Q: What does PBEsol ΔSCF on r2SCAN+rVV10 geometries give for a surface Hf atom (bonded to 6 O, and to N of the adsorbate; 1.9 Å below the adsorbate-free surface's top heavy atom) beside intact adsorbed pyridine on HfO2(-111) (monoclinic, hydroxylated, 2.3 terminal OH + 2.3 bridging OH + 2.3 H2O per nm²) (adsorbed at an areal density of 0.76/nm²) (remark: its lab check passed, but had no case like this; less sure for a transition metal in a compound)?
A: The core-level Hf 4f7/2 binding-energy shift (relative to the substrate's own line) is 0.21 eV.